Calculated properties

Calculations on F_O in wurtzite BeO (P6₃mc, No. 186) (charge +1, atom: Be with 3 O at 1.59 to 1.60 Å and 1 F at 1.80 Å, 1.8 Å from the defect) with PBEsol ΔSCF on r2SCAN geometries (remark: such values missed their lab check, which had only other elements) yield a core-level Be 1s binding-energy shift (relative to the perfect crystal) of 1.33 eV.